Formula & System & Method & Remark & Arrhenius activation energy of molecular desorption (250 °C) [eV] & Log10 of the prefactor of molecular desorption in s⁻¹ (250 °C) & Log10 of the rate constant of molecular desorption in s⁻¹ (150 °C) & Log10 of the rate constant of molecular desorption in s⁻¹ (250 °C) \\
\hline
TiN(100) (clean surface) & tetrakis(dimethylamido)zirconium adsorbed on a full inhibitor layer of acetylacetone (enol) (bound by Hacac → C5H7O2* + ½ H2; 3.4 per nm²), less one molecule per cell,, in-plane cell area 1.78 nm² & transition-state theory on r2SCAN+rVV10 & not checked against measurements; with estimated vibrations & 0.67 & 19.0 & 11.0 & 12.5 \\